Compound; Space group; Case; Functional; Remark; Work function φ [eV]
MnAl₂ intermetallic; Fddd, #70; (010) facet, 9.8 Å thick; DFT-HSE06; doubtful; 4.68
LaYAl2; P4/mmm; (110) surface, 10.3 Å film; DFT-HSE06; -; 2.96
NiCuSn₂ intermetallic; P3̄m1, #164; (112̄0) facet, 8.0 Å thick; DFT-PBEsol; -; 4.61
VPtSe₃Te; -; substitutional iodine impurity at the selenium site (site 3 of 3) in a sheet, 16.7% I-doped; DFT-HSE06; doubtful: this k-mesh is coarse for a metal; 4.77
magnesium palladium arsenide (MgPd₂As); Cmcm, #63; (001) facet, 3.6 Å thick; DFT-PBEsol; -; 4.46
CaRh₂GeP; I4mm, #107; (100) facet, 10.1 Å thick; DFT-PBEsol; -; 4.05
MgIrAgIn intermetallic; F4̄3m, #216; (110) facet, 4.6 Å thick; r2SCAN+SOC; -; 3.96
Y₂HfRh₂ intermetallic; P4/mbm, #127; (100) facet, 13.9 Å thick; DFT (LDA); -; 3.48